Calculated properties

BEEF-vdW predicts that Pb incorporated on the Hg sublattice in stannite Cu₂HgGeS₄ (substitution level 1/4) has a substitution energy of -0.40 eV.

GGA-PBEsol gives Mo incorporated on the In sublattice (site 1 of 3) in indium telluride (In₇Te₁₀) (R32) (substitution level 1/14) a substitution energy of 3.29 eV.

GGA-PBEsol gives Ti substituting for Mo in wolframite-type MgMoO4 (P2/c) (1 in 4) a substitution energy of 1.58 eV.

r²SCAN predicts that Ge substituting for Al (site 2 of 2) in Sc2GaAl2N5 (R3m) (1 in 8) has a substitution energy of 4.31 eV.

GGA-PBEsol gives Hg incorporated on the In sublattice in intermetallic Zr₅InPb₃ (P6₃/mcm) (substitution level 1/4) a substitution energy of -0.02 eV.

r²SCAN+rVV10 gives Mo incorporated on the Ge sublattice in iron germanide (Fe₁₃Ge₃) (Pm3̄m) (substitution level 1/6) (remark: doubtful: it includes the strain energy of another functional's geometry) a substitution energy of 0.68 eV.

HSE gives Ti incorporated on the Sc sublattice (next to 5 Cl and 1 Co) in scandium cobalt chloride (Sc₇CoCl₁₂) (R3̄) (substitution level 1/14) a substitution energy of 1.06 eV.

r²SCAN+SOC gives Li incorporated on the Ag sublattice in intermetallic AuAgIn₄ (P4/mmm) (substitution level 1/4) a substitution energy of -0.13 eV.

LDA gives Cl incorporated on the B sublattice (9-fold site) in titanium boride (Ti₃B₄) (C2/m) (substitution level 1/20) (remark: doubtful: it includes the strain energy of another functional's geometry) a substitution energy of 2.59 eV.

r²SCAN gives Ga substituting for Hg in HgZn2SSe2 (P3m1) (1 in 4) a substitution energy of -0.23 eV.

MACE-MPA-0 (machine-learned potential) predicts that Sc incorporated on the Ni sublattice in CsCl-type NiAl (substitution level 1/16) has a substitution energy of 2.10 eV.

LDA predicts that Hf incorporated on the Zr sublattice in intermetallic Sc₂ZrAl₆ (P6/mmm) (substitution level 1/6) (remark: doubtful: it includes the strain energy of another functional's geometry) has a substitution energy of 0.30 eV.

GGA-PBEsol gives Ta incorporated on the W sublattice (next to 8 W) in intermetallic W₃Mo (Fm3̄m) (substitution level 1/24) (remark: doubtful) a substitution energy of -0.39 eV.

BEEF-vdW gives W incorporated on the Zn sublattice in monoclinic ZnMoO₄ (substitution level 1/4) (remark: doubtful: it includes the strain energy of another functional's geometry) a substitution energy of 0.70 eV.

GGA-PBEsol predicts that Sc incorporated on the Ca sublattice in intermetallic Ca₂Pt₃CuGa₄ (P4̄m2) (substitution level 1/8) has a substitution energy of 0.22 eV.

PET-MAD-S 1.6 (machine-learned potential) predicts that In incorporated on the Sb sublattice in famatinite-type Cu₃SbSe₄ (substitution level 1/4) has a substitution energy of -1.30 eV.

GGA-PBEsol gives Cd substituting for Zn in Mn3ZnC (Pm-3m) (1 in 7) a substitution energy of 0.54 eV.

SevenNet-l3i5+D3(BJ) (machine-learned potential) gives Hg substituting for Ag in CsRb2Ag3Bi2 (R-3m) (1 in 12) a substitution energy of -0.34 eV.

r²SCAN+SOC gives Ga incorporated on the Zn sublattice (next to 4 Hf, 4 Y and 3 Zn) in intermetallic Y₂Hf₃Zn₂ (R3m) (substitution level 1/8) (remark: doubtful: it includes the strain energy of another functional's geometry) a substitution energy of -0.47 eV.

r²SCAN predicts that Si incorporated on the Ge sublattice in spinel GeCu₂O₄ (substitution level 1/4) has a substitution energy of -3.33 eV.

BEEF-vdW predicts that vanadium incorporated on the Nb sublattice in zirconium niobium molybdenum nitride (Zr₃Nb₂MoN₆) (P6̄m2) (substitution level 1/8) (remark: doubtful: it includes the strain energy of another functional's geometry) has a substitution energy of 0.78 eV.

r²SCAN+SOC gives Sb incorporated on the Ti sublattice in HfGa2-type TiAl₂ (substitution level 1/8) (remark: doubtful: it includes the strain energy of another functional's geometry) a substitution energy of 2.97 eV.

r²SCAN predicts that Ge incorporated on the Sn sublattice (site 1 of 3) in intermetallic La₂Pd₃ZnSn₄ (C222) (substitution level 1/12) has a substitution energy of 0.16 eV.

LDA predicts that Sn incorporated on the Mg sublattice in hexagonal MgB₂ (substitution level 1/24) (remark: doubtful: it includes the strain energy of another functional's geometry) has a substitution energy of 2.10 eV.

HSE gives Sb incorporated on the Lu sublattice in M-type LuTaO₄ (C2/c) (substitution level 1/4) a substitution energy of 7.37 eV.

r²SCAN predicts that Li substituting for Au in Y4AuCu2Zn (R-3m) (1 in 4) has a substitution energy of 2.03 eV.

HSE predicts that I substituting for Te in Cu2HgGeSe2Te2 (C2) (1 in 8) has a substitution energy of 0.69 eV.

GGA-PBEsol gives Ta incorporated on the Nb sublattice (site 2 of 4) in Nb₄MoCN₄ (P3m1) (substitution level 1/16) a substitution energy of -0.03 eV.

OFR2 predicts that La incorporated on the Sr sublattice (5-fold site) in intermetallic Sr₅InGa₅ (P6̄m2) (substitution level 1/15) (remark: doubtful: it includes the strain energy of another functional's geometry) has a substitution energy of -0.49 eV.

LDA predicts that Au incorporated on the Nb sublattice in barium strontium niobium oxide (Ba₃SrNb₂O₉) (P3̄m1) (substitution level 1/4) (remark: doubtful: it includes the strain energy of another functional's geometry) has a substitution energy of 9.98 eV.

GGA-PBEsol gives Sn incorporated on the Al sublattice (site 6 of 7) in Al₇P₅As₂ (Cm) (substitution level 1/21) (remark: doubtful) a substitution energy of 1.73 eV.

r²SCAN+D3(BJ) predicts that Ga substituting for B in NbPtB (Cmcm) (1 in 10) has a substitution energy of 2.37 eV.